First-principles data

1. ZnSb2 in P21/c, #14: r2SCAN+rVV10 average QTAIM charge of Zn 0.32 e, average QTAIM charge of Sb -0.16 e
2. Ni2PdGe2 in Pm: r²SCAN average QTAIM charge of Ni -0.07 e, average QTAIM charge of Pd -0.31 e, average QTAIM charge of Ge 0.22 e
3. Ga3IrSr3 in C2/m, #12: r²SCAN average QTAIM charge of Sr 1.30 e, average QTAIM charge of Ir -1.65 e, average QTAIM charge of Ga -0.75 e
4. Cu2Zr4S in C2/m, #12: r²SCAN average QTAIM charge of Zr 1.24 e, average QTAIM charge of Cu -1.58 e, average QTAIM charge of S -1.80 e
5. GaAu2Mg3Ca2 in Cm, #8: r²SCAN average QTAIM charge of Ca 1.35 e, average QTAIM charge of Mg 1.12 e, average QTAIM charge of Au -2.71 e, average QTAIM charge of Ga -0.65 e
6. BaAs2S4 in P21/c, #14: r2SCAN+rVV10 average QTAIM charge of Ba 1.51 e, average QTAIM charge of As 0.89 e, average QTAIM charge of S -0.83 e
7. InZrTe2 in P-3m1: r2SCAN+rVV10 average QTAIM charge of In 0.47 e, average QTAIM charge of Zr 1.64 e, average QTAIM charge of Te -1.05 e
8. Pd13Al2 in P-1: r²SCAN average QTAIM charge of Pd -0.29 e, average QTAIM charge of Al 1.88 e
9. PuNaO3 in Pnma, #62: r2SCAN+U average QTAIM charge of Na 0.89 e, average QTAIM charge of Pu 2.62 e, average QTAIM charge of O -1.17 e
10. pyrochlore Y2Hf2O7 in Fd-3m: r²SCAN average QTAIM charge of Y 2.29 e, average QTAIM charge of Hf 2.72 e, average QTAIM charge of O -1.43 e
11. Am3NbO6 in P21/c: r²SCAN average QTAIM charge of Am 1.76 e, average QTAIM charge of Nb 2.74 e, average QTAIM charge of O -1.34 e
12. Ti5MnFe6 in Immm: r²SCAN average QTAIM charge of Ti 1.19 e, average QTAIM charge of Mn 0.09 e, average QTAIM charge of Fe -1.01 e
13. SnAl2Na2S6 in C2/m, #12: r²SCAN average QTAIM charge of Na 0.87 e, average QTAIM charge of Al 2.36 e, average QTAIM charge of Sn 1.74 e, average QTAIM charge of S -1.37 e
14. BiSc4P3 in P63/mmc, #194: r²SCAN average QTAIM charge of Sc 1.66 e, average QTAIM charge of Bi -1.22 e, average QTAIM charge of P -1.80 e
15. Na3AuIn2 in Fd-3m: r²SCAN average QTAIM charge of Na 0.75 e, average QTAIM charge of Au -1.21 e, average QTAIM charge of In -0.51 e
16. Rh6RuTi in P4/mmm, #123: r²SCAN average QTAIM charge of Ti 1.55 e, average QTAIM charge of Ru 0.26 e, average QTAIM charge of Rh -0.30 e
17. Sn3Pt8La3 in C2/m, #12: r²SCAN average QTAIM charge of La 1.71 e, average QTAIM charge of Pt -0.91 e, average QTAIM charge of Sn 0.73 e
18. ReBaO4F in C2/m, #12: r²SCAN average QTAIM charge of Ba 1.73 e, average QTAIM charge of Re 2.97 e, average QTAIM charge of O -0.97 e, average QTAIM charge of F -0.83 e
19. MnCa2As2 in Cmc21, #36: r²SCAN average QTAIM charge of Ca 1.43 e, average QTAIM charge of Mn 0.73 e, average QTAIM charge of As -1.79 e
20. Pt2Cu5 in C2/c: r²SCAN average QTAIM charge of Pt -0.57 e, average QTAIM charge of Cu 0.23 e
21. PdRh2YB in P4/mmm, #123: r²SCAN average QTAIM charge of Y 1.78 e, average QTAIM charge of Rh -0.62 e, average QTAIM charge of Pd -0.52 e, average QTAIM charge of B -0.03 e
22. Cs5SbSe4Cl2 in Amm2, #38: r2SCAN+rVV10 average QTAIM charge of Cs 0.82 e, average QTAIM charge of Sb 1.25 e, average QTAIM charge of Se -0.91 e, average QTAIM charge of Cl -0.86 e
23. Zn3Au in P63/mmc, #194: r²SCAN average QTAIM charge of Au -0.91 e, average QTAIM charge of Zn 0.30 e
24. HfMn3P2 in C2/m: r²SCAN average QTAIM charge of Hf 1.67 e, average QTAIM charge of Mn 0.37 e, average QTAIM charge of P -1.40 e
25. Al2FeMnCr2 in P4mm, #99: r²SCAN average QTAIM charge of Cr -0.03 e, average QTAIM charge of Mn -0.23 e, average QTAIM charge of Fe -1.05 e, average QTAIM charge of Al 0.67 e
26. δ-BiB3O6: r²SCAN average QTAIM charge of Bi 2.09 e, average QTAIM charge of B 2.44 e, average QTAIM charge of O -1.57 e
27. La2Co3IrAs4 in P-4m2: r²SCAN average QTAIM charge of La 1.55 e, average QTAIM charge of Co -0.04 e, average QTAIM charge of Ir -0.81 e, average QTAIM charge of As -0.54 e
28. ScTlP2S7 in C2, #5: r2SCAN+rVV10 average QTAIM charge of Tl 0.75 e, average QTAIM charge of Sc 1.87 e, average QTAIM charge of P 1.65 e, average QTAIM charge of S -0.84 e
29. SnZnCu2Se2S2 in Fmm2, #42: r²SCAN average QTAIM charge of Cu 0.48 e, average QTAIM charge of Zn 0.88 e, average QTAIM charge of Sn 1.37 e, average QTAIM charge of Se -0.72 e, average QTAIM charge of S -0.88 e
30. TlIO4 in I41/a, #88: r²SCAN average QTAIM charge of Tl 0.91 e, average QTAIM charge of I 3.36 e, average QTAIM charge of O -1.07 e
31. RhSc6Te2 in P-62m, #189: r²SCAN average QTAIM charge of Sc 1.23 e, average QTAIM charge of Rh -3.52 e, average QTAIM charge of Te -1.92 e
32. Pt8SiB2 in C2/m, #12: r²SCAN average QTAIM charge of Pt -0.34 e, average QTAIM charge of Si 1.87 e, average QTAIM charge of B 0.44 e